DFT results

Compound & Space group & Case & Theory & Remark & Adsorption energy per H atom (against ½ H2, negative if bound, without zero-point energy) [eV] \\
\hline
tetragonal MoSi$_2$ & I4/mmm & unsupported 2.94-nm-thick nanosheet with (110) faces, made, slab of 13 atomic layers, ordered H adlayer (5.6 atoms/nm²) on the top surface & r2SCAN & not checked against measurements & -0.25 \\